DFT results

When a surface Cu atom (bonded to 9 Cu, and to P of the adsorbate; 0.1 Å above the adsorbate-free surface's top heavy atom) beside intact adsorbed PH3 on pristine copper (111) substrate (adsorption density 1.14 nm⁻²) is calculated with r²SCAN+rVV10, the lower end of the Cu–Cu bond-length range is 2.54 Å, the d_max(Cu–Cu) is 2.56 Å and the r(Cu_surf–P_ads) is 2.22 Å.